DFT results

According to GGA-PBEsol, a neutral Al vacancy defect (VAl) (site 2 of 3) in Al<sub>4</sub>AgPt<sub>3</sub>Sr<sub>2</sub> (space group #115) (30-atom host supercell, chemical potentials taken from the elemental phases) has an E<sub>f</sub> of 2.15 eV.
At the r²SCAN level, a neutral Sc vacancy defect (VSc) in CoIrSc<sub>2</sub> (space group #225) (32-atom host supercell, chemical potentials taken from the elemental phases) shows an E<sub>f</sub> of 4.79 eV.
At the GGA-PBEsol level, a neutral Nb-on-W antisite in Nb2WCrC2 (space group P4mm) (24-atom cell, from the pure elements) shows an E<sub>f</sub> of -0.23 eV.
At the r²SCAN level, a neutral Rh antisite on the Nb site (RhNb) (site 5 of 5) in RhNb<sub>14</sub>Ta (space group #123) (32-atom host supercell, chemical potentials taken from the elemental phases) shows an E<sub>f</sub> of -0.91 eV.
At the r²SCAN+SOC level, a neutral N vacancy defect (VN) (next to 1 Ca, 3 Y and 2 Zr) in Zr<sub>2</sub>Y<sub>3</sub>CaN<sub>6</sub> (space group #12) (36-atom host supercell, chemical potentials taken from the elemental phases) (remark: doubtful: it includes the strain energy of another functional's geometry) shows an E<sub>f</sub> of 4.18 eV.
At the GGA-PBEsol level, a neutral Al vacancy defect (VAl) in AlGa<sub>2</sub>Ni (space group #11) (24-atom host supercell, chemical potentials taken from the elemental phases) shows an E<sub>f</sub> of 1.14 eV.
According to r²SCAN+SOC, a neutral Mo vacancy defect (VMo) (site 3 of 3) in AlMo<sub>3</sub>W<sub>2</sub>N<sub>6</sub> (space group #156) (48-atom host supercell, chemical potentials taken from the elemental phases) has an E<sub>f</sub> of 2.03 eV.
At the SevenNet-0 (machine-learned potential) level, a neutral Cu-on-Sn antisite (next to 3 Au and 3 In) in AuCuIn2Sn4 (space group P3m1) (32-atom cell, from the pure elements) shows an E<sub>f</sub> of 0.65 eV.
According to mBEEF, the neutral H interstitial (H<sub>i</sub>) in Ni<sub>7</sub>Ir<sub>3</sub> (space group #12) (Ir-rich environment, 30 atoms per supercell) (remark: doubtful: it includes the strain energy of another functional's geometry) has an E<sub>f</sub> of 0.35 eV.
According to r²SCAN, a neutral Sc vacancy defect (VSc) in SnScMg<sub>2</sub> (space group #123) (32-atom host supercell, chemical potentials taken from the elemental phases) has an E<sub>f</sub> of 1.63 eV.
According to MACE-MPA-0 (machine-learned potential), a neutral Mg vacancy defect (VMg) (next to 3 Ir, 7 Mg and 4 Pd) in Pd<sub>2</sub>IrMg<sub>6</sub> (space group #164) (36-atom host supercell, chemical potentials taken from the elemental phases) has an E<sub>f</sub> of 0.12 eV.
According to HSE, a neutral O vacancy (site 5 of 6) in Bi4V2O11 (space group P-1) (34-atom cell, from the pure elements) has an E<sub>f</sub> of 2.77 eV.
According to MACE-MPA-0 (machine-learned potential), a neutral Si interstitial in Sn2Si4C5Ge (space group P2) (24-atom cell, from the pure elements) has an E<sub>f</sub> of 2.86 eV.
At the GGA-PBEsol level, neutral interstitial Hg (Hg<sub>i</sub>) in AlHgCsF<sub>6</sub> (space group #149) (27-atom host supercell, chemical potentials taken from the elemental phases) shows an E<sub>f</sub> of 0.63 eV.
At the HSE level, neutral interstitial K (K<sub>i</sub>) in AuKRbP (space group #38) (32-atom host supercell, chemical potentials taken from the elemental phases) (remark: doubtful: it includes the strain energy of another functional's geometry) shows an E<sub>f</sub> of 2.44 eV.
At the PET-OMat-S (machine-learned potential) level, a neutral In antisite on the Ga site (InGa) (site 1 of 5) in a sheet of Ga<sub>5</sub>InTeSe<sub>5</sub> (36-atom host supercell, chemical potentials taken from the elemental phases) shows an E<sub>f</sub> of 0.27 eV.
According to PET-MAD-S 1.6 (machine-learned potential), a neutral As vacancy defect (VAs) in Al<sub>3</sub>InAs<sub>2</sub>Sb<sub>2</sub> (space group #115) (32-atom host supercell, chemical potentials taken from the elemental phases) has an E<sub>f</sub> of 3.32 eV.
According to r²SCAN+D3(BJ), the neutral Li interstitial (Li<sub>i</sub>) in V<sub>2</sub>TiHf<sub>2</sub>Se<sub>10</sub> (space group #164) (45-atom host supercell, chemical potentials taken from the elemental phases) (remark: doubtful: it includes the strain energy of another functional's geometry) has an E<sub>f</sub> of -2.04 eV.
According to GGA-PBEsol, a neutral P vacancy (site 3 of 3) in Al2B2P3Sb (space group R3m) (32-atom cell, from the pure elements) has an E<sub>f</sub> of 2.72 eV.
At the GGA-PBEsol level, a neutral S vacancy defect (VS) (site 2 of 2) in Sc<sub>4</sub>SeS<sub>3</sub> (space group #194) (48-atom host supercell, chemical potentials taken from the elemental phases) shows an E<sub>f</sub> of 4.36 eV.
According to GGA-PBEsol, a neutral Hf vacancy defect (VHf) in HfSc<sub>2</sub>MgN<sub>4</sub> (space group #10) (32-atom host supercell, chemical potentials taken from the elemental phases) has an E<sub>f</sub> of 11.08 eV.
According to GGA-PBEsol, a neutral As vacancy defect (VAs) (site 5 of 5) in AlIn<sub>6</sub>As<sub>5</sub>Sb<sub>2</sub> (space group #1) (28-atom host supercell, chemical potentials taken from the elemental phases) has an E<sub>f</sub> of 2.14 eV.
According to r²SCAN+SOC, a neutral Nb vacancy defect (VNb) (next to 4 C) in NbAlCN (space group #156) (36-atom host supercell, chemical potentials taken from the elemental phases) (remark: doubtful: it includes the strain energy of another functional's geometry) has an E<sub>f</sub> of 6.17 eV.
At the MACE-MPA-0 (machine-learned potential) level, a neutral Co antisite on the Rh site (CoRh) in ZnCoRhTa (space group #119) (32-atom host supercell, chemical potentials taken from the elemental phases) shows an E<sub>f</sub> of 0.74 eV.